crystal  system  functional  remark  result
N2H4* dissociation to 2 NH2* on the Ru(0001) surface covered with 9.8 NH per nm²  surface cell area 1.02 nm²  rev-vdW-DF2  not checked against measurements; the layer rearranges into a higher form than its reference, and a lower one may exist  reaction energy for separately adsorbed reactants and products -1.07 eV
surface dissociation of OH* to H* + O* on Mo(110) precovered by oxygen (10.7 atoms nm⁻²)  surface cell area 1.12 nm²  rev-vdW-DF2  not checked against measurements; the layer rearranges into a lower form than its reference; the layer has a lower arrangement that the search missed  reaction energy for separately adsorbed reactants and products -0.52 eV
amorphous Si3N4 with surface densities of 4.3 NH2 and 4.3 NH per nm²  reaction N-H* + HfCl4 → N-HfCl3* + HCl at a full inhibitor layer of acetylacetone (enol) (bound by Hacac + NH2* → C5H7O2* + NH3; 3.4 per nm²), 1.16 nm² supercell  rev-vdW-DF2//r2SCAN+rVV10  not checked against measurements; its edge-sharing tetrahedra may be unusually reactive; one patch of a glass that a learned potential made; the slab has a lower form  reaction energy from the separated reactants to the separated products 1.26 eV
amorphous SiO2 with 4.1 OH per nm²  reaction O-H* + Mo(cht)(CO)3 → O-Mo(CO)3(cht·H)* (Mo(cht)(CO)3 = tricarbonyl(cycloheptatriene)molybdenum) at a full inhibitor layer of trimethoxy(propyl)silane (bound by Si(nPr)(OMe)3 + H* → SiC5H13O2* + CH4O; 2.8 per nm²), less one molecule per cell,, 1.45 nm² cell  rev-vdW-DF2//r2SCAN+rVV10  not checked against measurements; one patch of a glass that a learned potential made; the slab has a lower form  reaction energy with the products still adsorbed, referenced to the separated reactants -0.18 eV